Computed values

vdW-DF-cx run on Cu2SiO4 (space group I41/amd) finished: magnetization M = 0.00 μ_B/atom
HSE06@PBE run on cubic gallium(III) arsenide(1 1 0), thickness t = 18.4 Å finished: electron affinity = 3.78 eV; vs experimental value: electron affinity = 4.07 eV (single crystal, (110) face, photoelectric threshold minus gap)